Computed values

clean titanium (0001) surface, ordered monolayer of the carboxylic acid C9H18O2 (R-COOH → RCOO* + ½ H2, R = octyl), grafting density 3.85 molecules/nm², 2 per simulation cell by rev-vdW-DF2 (remark: this kind of calculation missed its lab check; r2SCAN+rVV10's magnetism here may be an artefact; such changes were mostly too negative; a carboxylate has bent over, and binds through its carbon too; without spin, though the layer may be magnetic) -> Φ_coated − Φ_uncoated -1.52 eV
diffusion of the pair of substitutional Cl and a vacancy on N sites along the (10-12) twin boundary in WC-type TaN by RPBE (remark: not checked against measurements; not relaxed in its magnetic state) -> lowest-direction migration energy relative to bulk -0.61 eV, migration barrier in the easiest direction minus the bulk's, plus the segregation energy -4.88 eV
Ni(iPr-amd)2 adsorbed on Ni/Si-terminated NiSi(111) precovered with 1.3 N(CH3)2 per nm², 1.54 nm² cell, iPr-amd: N,N'-diisopropylacetamidinate by RPBE//rev-vdW-DF2 (remark: the same calculation in rev-vdW-DF2 missed its lab check on clean surfaces; the layer rearranges into a higher form than its reference, and a lower one may exist) -> E_ads (negative if bound) 1.30 eV, adsorption energy difference from the bare surface (positive if weaker) 1.40 eV
hydroxylated monoclinic HfO2(-111), with 2.3 terminal OH and 2.3 bridging OH per nm², C atom (in C4H11O3Si; bonded to 3 H and C; one of 2 alike) of the adsorbed product of the step O-Si(OEt)3* + H2O → O-Si(OH)(OEt)2* + EtOH (earlier: Si(OEt)4 binds at O-H and loses OEt as EtOH), coverage 0.76 per nm² by r2SCAN ΔSCF on r2SCAN+rVV10 geometries (remark: its lab check passed, but had no case like this; the product may have lower forms) -> EB(C 1s) (adsorbate-free surface E_vac = 0, calibrated to one experimental line) 289.70 eV
cubic BN (boron nitride) (F-43m, no. 216), C–C defect pair (C(N)–C(N)), charge +1, spin 1/2, about C2v symmetry, nucleus: B with 3 N at 1.51 to 1.53 Å, 1.93 Å from the atom with the most spin, mean of 2 alike by HSE06 hybrid DFT -> CQ(¹¹B) 2.55 MHz, quadrupolar asymmetry parameter ηQ 0.10, integrated spin magnetization in the atom's Voronoi volume 0.040 electrons, s-orbital spin population in the atom's PAW sphere 0.001 electrons, p-orbital spin population in the atom's PAW sphere 0.023 electrons
zinc-blende cadmium telluride, Cd monovacancy (V(Cd)), total spin moment of 0 μB in the 0 charge state and 1 μB in the -1 charge state by r2SCAN meta-GGA (remark: the spin is unsure; one charge is never the lowest (negative U); such values missed their lab check) -> Franck–Condon shift dFC in charge state -1, from the geometry of charge state 0 1.54 eV
amorphous ternary oxide containing indium and zinc in a mole ratio of 2 to 1, O atom (bonded to 4 In; 2.56 Å from the defect) at an O vacancy holding two H (charge +2; as one H on metal and a hydroxyl; the missing O was bonded to 4 In; nearest metals In at 1.9 Å, In at 2.0 Å, In at 2.4 Å, In at 2.6 Å and In at 3.3 Å) by LAK on r2SCAN geometries (remark: such values missed their lab check; a learned potential made the glass; includes a lasting rearrangement of the glass) -> ¹⁷O quadrupole coupling C_Q (eQV_zz/h) 1.73 MHz
(-111)-oriented monoclinic ZrO2 after surface hydroxylation (4.5 × 10¹⁴ OH/cm² in bridging sites), Hf atom (bonded to 4 F, and to 2 O of the surface) of intact adsorbed HfF4, areal coverage of 0.75 per square nanometer by r2SCAN ΔSCF on r2SCAN+rVV10 geometries (remark: its lab check passed, but had no case like this; its calibration, in a metal, may not carry over; a bond of the surface opens; less sure for a transition metal in a compound) -> EB(Hf 4f7/2) (adsorbate-free surface E_vac = 0, calibrated to one experimental line) 22.10 eV
GaN capped with SiO2 on its polar surfaces, Ga atom (bonded to 3 N at 1.92 to 1.94 Å and 1 O at 2.01 Å; bonded to the added O; 0.8 Å into the GaN from the interface at the Ga face (0001) of GaN) at a Ga dangling bond (backed by three N) with added OH (charge 0; 0.4 Å into the amorphous SiO2 from the interface at the Ga face (0001) of GaN) in a stack by PBEsol ΔSCF on HSE06 geometries (remark: atoms' shifts narrowly missed their lab check; one small model of the interface) -> Ga 2p binding energy shift with respect to the same atom without the defect 0.98 eV, initial-state term of ΔEB(Ga 2p) relative to the same atom in the defect-free model 0.78 eV, final-state contribution to the Ga 2p core-level shift relative to the same atom without the defect 0.20 eV
SiO2 on Si(001) (model 2), Si dangling bond (backed by three Si, a model of the Pb1 centre) near the interface, 1.1 Å into the Si from interface 2, total charge +1, reaction: Si-H → H in one of that atom's back bonds by HISS (remark: one path at one site in one model; the same calculation in HSE06 missed its lab check) -> ETS − EFS 0.48 eV
gaseous AsHEt, name: ethylhydridoarsenic by binary-encounter-Bethe (BEB) theory on Hartree-Fock orbitals with an ωB97M-V threshold (remark: this method missed its lab check) -> peak electron-impact total ionization cross section (TICS) 10.1 Å²
tetragonal HfSiO4 (hafnium orthosilicate) (I41/amd, no. 141), B–P defect pair (B(Si)–P(Si)), ground-state configuration in each charge state by HSE06 hybrid DFT (remark: the pair may not be bound; not checked against measurements) -> (0/−2) CTL above the VBM 6.00 eV, rate of change with pressure of ET − EV for the (0/-2) level 25 meV/GPa, ∂(E_CBM − ε(0/-2))/∂P 0 meV/GPa
amorphous indium gallium zinc oxide with an atomic ratio of In:Ga:Zn = 3:2:1, O atom (bonded to 1 In, 1 Ga and 2 Zn; 3.82 Å from the defect) at interstitial H (charge -1; as a hydroxyl; nearest metals Ga at 2.5 Å, In at 2.7 Å, In at 2.9 Å, In at 2.9 Å and In at 3.0 Å) by HSE06 on r2SCAN geometries (remark: such values missed their lab check; a learned potential made the glass; it may ionize in a larger cell; metals trap two of the electrons, and in HSE06 such forms are almost never as stable as charge +1; includes a lasting rearrangement of the glass) -> ¹⁷O quadrupole coupling C_Q (eQV_zz/h) -2.30 MHz
amorphous ternary oxide containing gallium and zinc in a mole ratio of 1 to 2, Ga atom (with a share of the trapped electrons; neighbours O at 1.83, 1.90 and 1.91 Å; nearest metal Ga at 2.48 Å; 1.43 Å from the defect) at an O vacancy (charge 0; the missing O was bonded to 3 Ga; nearest metals Ga at 1.4 Å, Ga at 1.7 Å, Ga at 2.4 Å, Zn at 3.4 Å and Zn at 3.7 Å) by r2SCAN meta-GGA (remark: such values missed their lab check; a learned potential made the glass; includes a lasting rearrangement of the glass) -> ⁷¹Ga quadrupole coupling C_Q (eQV_zz/h) -25.1 MHz, ηQ 0.58
bare TiN(100) surface, Si atom (bonded to 2 C and 2 Cl, and to N of the surface) of intact adsorbed SiMe2Cl2, areal coverage of 0.86 per square nanometer by r2SCAN on r2SCAN+rVV10 geometries (remark: partly dissociated, with a bond stretched by over 18%; at best metastable, as a reacted form is lower) -> ground-state QTAIM charge of Si 2.77 e, Bader charge on core-ionised Si, counting the hole's positive charge 1.92 e, Bader electrons gained by the adsorbate upon core-hole creation (overestimates the charge transfer) 0.73
Si(110), with one H on each top Si atom, etch step (*Si)(*SiH)2Si(NH2) + HCl(g) → (*Si)(*SiH)SiCl(NH2) + *SiH2 (HCl breaking the Si-Si chain bond), 1.25 nm² cell by transition-state theory on HSE06-D3(BJ)//r2SCAN+rVV10 with a CCSD(T) cluster correction (remark: r2SCAN+rVV10 missed its lab check on barriers) -> log₁₀ of the barrier-crossing rate (s⁻¹ per free site) from the gas phase at 25 °C and 1 Torr -22.9, log₁₀ of the barrier-crossing rate (s⁻¹ per free site) from the gas phase at 250 °C and 1 Torr -11.9, log₁₀ of the barrier-crossing rate (s⁻¹ per free site) from the gas phase at 600 °C and 1 Torr -5.9, log10 of the rate constant in s⁻¹ for reaction from the adsorbed state at 25 °C -17.3, log10 of the rate constant in s⁻¹ for reaction from the adsorbed state at 250 °C -4.3, log10 of the rate constant in s⁻¹ for reaction from the adsorbed state at 600 °C 2.6
2H-MoSe2 (P63/mmc) with O on 1% of the Se sites (3.2×10²⁰ cm⁻³), bulk layered crystal, periodic array of neutral dopants, at the undoped r2SCAN+rVV10 lattice, no spin-orbit coupling by r2SCAN on r2SCAN+rVV10 geometries (remark: not checked against measurements) -> impurity scattering potential for electrons (rms matrix element times cell volume) at q = 0.76 Å⁻¹ and 0.00 eV from the conduction band edge 20 eV Å³
amorphous In-Zn oxide (In:Zn = 1:5), Zn atom (bonded to 5 O at 1.89 to 2.46 Å), defect-free, quenched sample 4 by r2SCAN meta-GGA (remark: such values missed their lab check; a learned potential made the glass) -> ⁶⁷Zn NMR quadrupolar coupling parameter C_Q -20.0 MHz, ηQ 0.60
tetragonal (P42/nmc) ZrO2 with Nd on 6.25% of the cation sites and compensating vacancies on 1.56% of the O sites, clamped to the polar phase's (111) plane at +2% biaxial strain, in its own lowest orientation, one quasi-random Zr30Nd2O63 cell by DFT-LDA (remark: not checked against measurements; the tetragonal cell is distorted, and is tetragonal only on average) -> direction-averaged optical permittivity 5.44
a single Rh adatom at a close-packed step of V(110) by transition-state theory on PBEsol (remark: the same calculation in r2SCAN+rVV10 missed its lab check on barriers; the adatom is metastable, as it's lower once it enters or rearranges the surface) -> single-path hop rate of a step-attached adatom along the step foot at 25 °C 880000 s⁻¹, single-path hop rate of a step-attached adatom along the step foot at 100 °C 1.7e+07 s⁻¹, single-path hop rate of a step-attached adatom along the step foot at 250 °C 4.9e+08 s⁻¹, single-path hop rate of a step-attached adatom along the step foot at 400 °C 3.1e+09 s⁻¹
interstitial O in non-crystalline Ga-Zn oxide of metal ratio Ga:Zn = 1:5, at a site where it rests at charge 0 as a peroxide ion, with O bonded to Ga at 1.93 Å, Zn at 2.03 Å, Zn at 2.18 Å, and O bonded to Zn at 2.07 Å, Ga at 2.25 Å by HSE06 hybrid DFT (remark: a learned potential made the glass; not checked against measurements, and a related check on crystals missed; a single hole may be bound too weakly; one site in one model; includes a lasting rearrangement of the glass) -> U_eff -0.42 eV
amorphous In-Ga oxide (In:Ga = 1:2), O atom (bonded to 2 In and 1 Ga; 2.55 Å from the defect) at an O vacancy holding two H (charge 0; as two H on metals; the missing O was bonded to 1 In and 2 Ga; nearest metals Ga at 2.0 Å, Ga at 2.2 Å, In at 2.3 Å, Ga at 2.8 Å and Ga at 3.5 Å) by r2SCAN meta-GGA (remark: not checked against measurements; a learned potential made the glass; with the core hole its sign may differ) -> initial-state oxygen 1s core-electron binding energy minus its mean value in the film without defects -0.29 eV, ΔEB(O 1s, initial state) with respect to the same site in the defect-free cell 0.02 eV
free-standing (001) slab of polar orthorhombic (Pca21) Hf0.5Zr0.5O2 with 6 cation layers, P ∥ c, Hf/Zr layer-ordered, 1×2 supercell, passivated by 2 OH⁻ on the +P face and 2 H⁺ on the −P face, 1 Ca_Hf + 1 V_O per 53 Å², dopants in the top cation layer of the −P face by PBEsol on r2SCAN+rVV10 geometries (remark: not checked against measurements; sensitive to the arrangement of H) -> doping-induced change in the vacuum level difference (positive polar surface minus negative polar surface) -0.79 eV
gaseous ScCl3(PH3), name: trichloro(phosphine)scandium by binary-encounter-Bethe (BEB) theory on G0W0 levels//ωB97X-D3(BJ) (remark: not checked against measurements) -> total cross section for ionization by electron impact at 100 eV 17.8 Å², total cross section for ionization by electron impact at 200 eV 13.6 Å², total cross section for ionization by electron impact at 500 eV 7.75 Å², total cross section for ionization by electron impact at 1000 eV 4.64 Å²
a-InGaZnO4 (cooling rate 3 K/ps), Ga atom (bonded to 6 O; 3.79 Å from the defect) at interstitial H (charge +1; as a hydroxyl; nearest metals In at 2.6 Å, In at 2.6 Å, In at 2.6 Å, Zn at 2.7 Å and Zn at 3.0 Å) by HSE06 on r2SCAN geometries (remark: such values missed their lab check; a learned potential made the glass) -> ⁷¹Ga quadrupole coupling C_Q (eQV_zz/h) 15.6 MHz
orthorhombic TiSi (titanium monosilicide) (Pnma, no. 62), Ar interstitial (Ar(i)), lowest-energy site, Ar coordinated by 3 Ti and 1 Si, host Si pushed off lattice sites by r2SCAN meta-GGA -> shortest argon-titanium distance 2.28 Å, shortest argon-silicon distance 2.77 Å, Ar–vacancy distance (vacancy on the nearest ideal Si site) 0.86 Å
β-Si3N4(0001) slab with 6.0 NH2 and 6.0 NH surface sites per nm², reaction N-H* + SiH2Me2 → N-SiHMe2* + H2 (first ligand exchange), 1.50 nm² supercell by transition-state theory on HSE06-D3(BJ)//r2SCAN+rVV10 with a CCSD(T) cluster correction (remark: r2SCAN+rVV10 missed its lab check on barriers) -> log10 of the rate constant (s⁻¹) for reaction from the adsorbed state at 300 °C -1.5, log10 of the rate constant (s⁻¹) for reaction from the adsorbed state at 400 °C 0.5
cubic ordered Ga0.25Al0.75P (P-43m, no. 215), Ga-site Li (Li(Ga)), ordered phase of the alloy by DD-RSH-CAM (remark: a charge may not be stable) -> highest thermodynamically stable charge state 4 e
near-interface N vacancy in Al2O3/Al0.25Ga0.75N(0001), 0.9-Å depth in Al0.25Ga0.75N relative to interface 2, (000-1) (N-polar) Al0.25Ga0.75N face adjoining Al2O3, bonded to 1 Al plus 3 Ga atoms by HSE06 hybrid DFT (remark: one site in one model; this method missed its lab check) -> spacing of the (q/q−1) and (q+1/q) charge transition levels, U_eff = ε(q/q−1) − ε(q+1/q), at q = +1 2.66 eV, spacing of the (q/q−1) and (q+1/q) charge transition levels, U_eff = ε(q/q−1) − ε(q+1/q), at q = 0 0.39 eV
diamond (carbon), C–C defect pair (C(i)–C(i)), charge -1, C1 symmetry, local vibrational mode: the 5th highest of 9 found about its light atoms by r2SCAN meta-GGA -> change in harmonic wavenumber when both of the defect's carbon-12 atoms are replaced by carbon-13 -8.8 cm-1
one In atom on free-standing single-layer trigonal-prismatic (1H) MoS2 with one top-face S vacancy, at 6% biaxial tensile strain by RPBE on r2SCAN+rVV10 geometries (remark: the same calculation in r2SCAN+rVV10 missed its lab check) -> Eb at the lowest-energy site, relative to the free atom (positive = bound) 2.31 eV, relative energy of the permeation transition state (reference: isolated atom) 1.25 eV, lowest-energy-site energy with respect to an adatom on the pristine monolayer -0.79 eV, relative energy of the pass-through transition state (zero: adatom on pristine sheet) 2.77 eV
polar Pca2₁ phase of HfO2 with 3.12 cat.% Mg and 6.25 cat.% Ta, zero stress, single Hf29Ta2MgO64 SQS, single domain, axis 1 ∥ long axis, axis 3 ∥ P (fluorite reference) by HSE06 hybrid DFT (remark: not checked against measurements) -> piezoelectric strain coefficient d33 -1.7 pm/V, piezoelectric strain coefficient d31 -4.8 pm/V, piezoelectric strain coefficient d32 -1.4 pm/V, piezoelectric strain coefficient d15 -4.0 pm/V, piezoelectric strain coefficient d24 5.5 pm/V, clamped-film piezoelectric coefficient d33,f along c -3.27 pm/V